Calculated properties

According to r2SCAN+rVV10, monoclinic SnSbTe<sub>3</sub> [P2<sub>1</sub>/m] has a volume-normalised absorption cross-section of a small spherical particle in water over 400–700 nm of 7.5 μm²/μm³ and a volume-normalised absorption cross-section of a small spherical particle in water over 700–1350 nm of 2.7 μm²/μm³.